## bare zinc-blende ZnS(110), surface Zn atom (bonded to 2 S, and to 2 Cl of the adsorbate; 0.3 Å below the adsorbate-free surface's top heavy atom) beside reacted SiCl4 (split into Cl3Si (on S and Zn) and Cl (on Zn)), coverage 0.82 per nm²
r²SCAN on r²SCAN+rVV10 geometries results
remark: other products may be lower
ground-state Bader charge of Zn: 1.01 e
Bader charge of Zn with the core hole (hole charge included): 1.50 e

## hydroxylated (0001) slab of wurtzite ZnO (bridging OH: 5.6 nm⁻²), surface Zn atom (bonded to 3 O, and to O of the adsorbate; 1.2 Å below the adsorbate-free surface's top heavy atom) beside the adsorbed product of the step O-H* + AlMe2(OiPr) → O-AlMe(OiPr)* + CH4, coverage 0.92 per nm²
r²SCAN on r²SCAN+rVV10 geometries results
remark: the slab has an unscreened polarization field; the product may have lower forms
ground-state Bader charge of Zn: 1.29 e
Bader charge of Zn with the core hole (hole charge included): 1.86 e